Calculated properties

| crystal | space group | system | theory | remark | result | experiment |
|---|---|---|---|---|---|---|
| Cr3Pt2N2 | P-3m1, no. 164 | - | PBEsol | - | net spin moment 0.0 μB/atom | - |
| Rb2Zn2ThSeS4 | C2/c, no. 15 | - | r²SCAN | - | net spin moment 0.0 μB/atom | - |
| BeGa2SiN4 | Pc | - | r²SCAN | - | shear elastic modulus 145 GPa; elastic modulus 354 GPa | - |
| In3AsTe3 | I-43m, no. 217 | - | HSE06 | - | calculated minimum direct band gap 1.33 eV | - |
| (100) Tl2Hf2O5 surface | P-1, no. 2 | - | r²SCAN | - | surface energy 0.1 J/m2 | - |
| Y2Si2O7 | P4_12_12, no. 92 | - | HSE06 | - | calculated E_gap 7.0 eV | - |
| MnFe3NiAl3 | R-3m, no. 166 | - | r²SCAN | - | shear elastic modulus 84 GPa; elastic modulus 206 GPa | - |
| (-114) Na5Fe6O12 surface | P-1, no. 2 | - | r2SCAN+U+rVV10 | - | surface energy 0.8 J/m2 | - |
| Mg2RhSn | P6_3/mmc, no. 194 | - | r²SCAN | - | volume 19 Å³/atom | - |
| MgAl2O4 | Imma | - | r²SCAN | - | mass density 3.60 g/cm^3; E_coh 6.12 eV per atom | MgAl2O4 (Fd-3m): density = 3.6 g/cm³, cohesive energy = 6.101 eV per atom |
| Pt4Sn3Ge | P63/mmc | (10-10) surface, slab: large | the study of adsorption in BEEF-vdW (on RPBE's structures) | - | BEEF-vdW ensemble spread of the H* binding energy 0.12 eV; σ(E_ads) of CO from the BEEF-vdW ensemble 0.19 eV; BEEF-vdW ensemble spread of the difference between the H* and CO* binding energies 0.11 eV | - |
| Ca2Al2O5 | Ima2, no. 46 | - | r2SCAN (on a learned potential's structures, which DFT didn't relax again where its forces were small, with any size correction from that potential's own relaxations) | here with no correction for the supercell's size | 3D O vacancy migration barrier 1.09 eV | - |